Computed values

ScTi₄Ir₅ (110) [P4/mmm, no. 123] (film thickness 8.3 Å) was studied in DFT (LDA), where its WF equals 3.98 eV. Within DFT (LDA), IrCuO₄ (110) [I4₁md, no. 109] (film thickness 8.8 Å) is found to have a WF of 6.86 eV. A (10-10) thin film of Y₂RhGa₃ (film thickness ~14 Å, plane indexed on the ordered lattice, Pb replacing the outermost Ga atoms) was studied in DFT (PBEsol), where its WF equals 3.22 eV. Within vdW-DF3-opt1, the (110) surface of MgRh2In [Fm-3m] (6.6 Å film) is found to have a WF of 4.69 eV. The (100) surface of BaAu3Ge [I4mm] (9.5 Å film) was studied in DFT (PBEsol), where its WF equals 3.73 eV. ScHf₄Zn₅ (110) [P4/mmm, no. 123] (film thickness 9.2 Å) was studied in DFT (r2SCAN), where its WF equals 4.20 eV. Within hybrid DFT (HSE06), Nb₅Pd₂ (100) [I4/mmm, no. 139] (film thickness 8.2 Å) is found to have a WF of 3.77 eV. Within DFT (PBEsol), the (11-20) surface of LaIrAl2 [R3m] (8.7 Å film) is found to have a WF of 3.81 eV. VMoFe₂ (110) [P4/mmm, no. 123] (film thickness 5.8 Å) was studied in DFT (PBEsol) (remark: doubtful), where its WF equals 4.69 eV. A (001) thin film of Al₅Se₈ (thickness ~10 Å, Te replacing the outermost Se atoms) was studied in DFT (PBEsol), where its WF equals 5.37 eV. Within DFT (LDA), Rh₃Al₄ (0001) [R-3m, no. 166] (film thickness 13.4 Å) is found to have a WF of 4.60 eV. Within DFT (PBEsol), RuIr (110) [I4₁/amd, no. 141] (film thickness 9.4 Å) is found to have a WF of 4.90 eV. Within TASK, Zr₂CoNi (010) [P2₁/m, no. 11] (film thickness 4.0 Å) is found to have a WF of 3.49 eV. Within DFT (PBEsol), a (110) thin film of ZrAu₂Ga (slab thickness of about 9 Å) is found to have a WF of 4.71 eV. A (10-10) thin film of Hf₆AgSb₂ (film thickness ~13 Å, plane indexed on the ordered lattice, Ti replacing the outermost Hf atoms) was studied in HSEsol (remark: doubtful), where its WF equals 3.82 eV. The (100) surface of ScTaGa [P4/nmm] (9.7 Å film) was studied in r²SCAN+D3(BJ)-ATM, where its WF equals 3.65 eV.